Calculations on calcium substituting for gallium in ordered Ga<sub>0.25</sub>Al<sub>0.75</sub>P in P-43m, No. 215 (ordered alloy) with DD-RSH-CAM yield a d<sub>NN</sub>(Ca–P) at q = +1 of 2.70 Å, a Ca displacement from the ideal lattice site, charge state +1 of 0.31 Å, a d<sub>NN</sub>(Ca–P) at q = 0 of 2.67 Å, a Ca displacement from the ideal lattice site, charge state 0 of 0.27 Å, a d<sub>NN</sub>(Ca–P) at q = -1 of 2.67 Å and a Ca displacement from the ideal lattice site, charge state -1 of 0.03 Å.